Calculated properties

amorphous ternary oxide containing indium and gallium in a mole ratio of 2 to 1, O atom (neighbours Ga at 1.80 Å (which has 4 O), In at 2.07 Å (5 O), In at 2.32 Å (5 O)), quenched structure 3, no defects, broadening of 1 eV, energy axis shifted so the ZnO peak matches experiment | r2SCAN with half a core hole (remark: not checked against measurements; a learned potential made the glass) | O K-edge XAS peak cross-section (1st of 3 peaks) 0.81 Mb | maximum cross-section σ_max of O K-edge absorption peak 2 of 3 1.03 Mb | O K-edge NEXAFS cross section at the 3rd of 3 maxima 0.49 Mb
amorphous Ga-Zn oxide (Ga:Zn = 1:5), O atom (bonded to 2 Ga and 1 Zn; 3.95 Å from the defect) at interstitial H (charge +1; as a hydroxyl; nearest metals Zn at 2.3 Å, Zn at 2.3 Å, Zn at 2.4 Å, Zn at 2.6 Å and Zn at 2.9 Å) | LAK on r2SCAN geometries (remark: such values missed their lab check; a learned potential made the glass) | ¹⁷O NMR quadrupolar coupling parameter C_Q 5.63 MHz
shorted metal-ferroelectric-metal structure of Pca2_1 Hf₀.₅Zr₀.₅O₂(001) with W(110) as top and bottom electrodes, 8 cation planes thick, ordered alloy, bcc W strained to fit the film, abrupt single-domain model, polarization counted from cubic fluorite, with 1/2 O removed and 1/2 N added for each outermost cation at its top interface, polarized toward the top interface | PBEsol on r2SCAN+rVV10 geometries (remark: not checked against measurements) | internal electric field along the film normal (positive along the polarization) -1.1 MV/cm
SiI₄/HfSi(210) adsorption system (Si-terminated surface, crystal axes chosen so that b < c < a) | rev-vdW-DF2 (remark: an adsorbate has partly split; a pose with a barely broken bond is lower; some starts fell apart, so it may be short-lived) | nearest-neighbour I_ads–Hf_surf distance 2.83 Å | minimum Si-Si bond length between adsorbate and surface 2.42 Å | longest intra-adsorbate I-Si bond length 3.03 Å